Computed values

When MgTaNi2 in P4/mmm, #123 is calculated with PET-OMat-S (machine-learned potential), the formation energy is -0.19 eV per atom.
When Pt4NiAl5 in Cmmm, #65 is calculated with AM05 (remark: doubtful: it includes the strain energy of another functional's geometry), the formation energy is -0.85 eV per atom.
When Ga7AlP4As4 in P3m1 is calculated with PBEsol+D3, the formation energy is -0.35 eV per atom.
We ran PET-OMat-S (machine-learned potential) on MgZn3S2Te2 in Pm and found that its formation energy is -0.68 eV per atom.
When Zn2NBr in Pna2_1, #33 is calculated with DFT (LDA) (remark: doubtful: it includes the strain energy of another functional's geometry), the formation energy is -0.60 eV per atom.
We ran DFT-PBEsol on SrCa2Cu9 in C2/m, #12 (remark: doubtful: it relaxed to a cell whose proportions differ from the given one's by over 8%) and found that its formation energy is -0.07 eV per atom.
We ran DFT-PBEsol on FrMnBr3 in P6_3/mmc, #194 (remark: not the ground state) and found that its formation energy is -1.30 eV per atom.
We ran r2SCAN+D3(BJ)-ATM on ScPtZn in P-62m, #189 and found that its formation energy is -0.99 eV per atom.